Simulation summary

Within HSE06+BSE, MgZnO2 (P3m1) is found to have a BSE refractive index at 589 nm of 1.962.
theta-Al2O3 (+1.6% axial strain in the [100] direction) was studied in HSE06+BSE, where its BSE refractive index at 589 nm equals 1.792. As measured, unstrained Al2O3 (sapphire, R-3c) has a refractive index of 1.76 (birefringent).
LuInP2O8 (I-4m2) was studied in HSE06+BSE, where its BSE refractive index at 589 nm equals 1.866.
pyrochlore Lu2O7Ti2 (under an applied pressure of 3 GPa) was studied in HSE06+BSE, where its BSE refractive index at 589 nm equals 2.427.
Within HSE06+BSE, MgO3Sn (Cmcm, orthorhombic) is found to have a BSE refractive index at 589 nm of 2.003.
ordered Sc0.5Al0.5N (P3m1, trigonal) (-0.8% (0001) biaxial strain) was studied in HSE06+BSE, where its BSE refractive index at 589 nm equals 2.499.
Within G0W0+BSE, H2CdO2 (Cm) is found to have a BSE refractive index at 589 nm of 1.907. As measured, H2CdO2 (P-3m1) has a refractive index of 1.7 (at 589 nm, least principal value).
Within G0W0+BSE, B2 BrCs is found to have a BSE refractive index at 589 nm of 1.790. In experiments on BrCs (Pm-3m), the refractive index is 1.667 (at 5000 nm).
CaSnO3 (R-3) was studied in HSE06+BSE, where its BSE refractive index at 589 nm equals 2.016.
CaSr2Te3 (P-3m1, trigonal) was studied in G0W0+BSE, where its BSE refractive index at 589 nm equals 2.621.
Within G0W0+BSE, O3Te (R-3c, rhombohedral) (-4.5% biaxial strain parallel to (11-20), zero out-of-plane strain) is found to have a BSE refractive index at 589 nm of 2.035.
Within HSE06+BSE, Ca2CdO3 (P-3m1, trigonal) is found to have a BSE refractive index at 589 nm of 2.161.